Simulation summary

Task: estimate the vdW-DF-C09 result for Co2Pt2Cu5 (space group Imm2) (remark: doubtful: it includes the strain energy of another functional's geometry).
Answer: excess enthalpy over a mechanical mixture of I4/mmm Co4Cu5 and I4/mmm Pt4Cu5 -22.99 meV atom⁻¹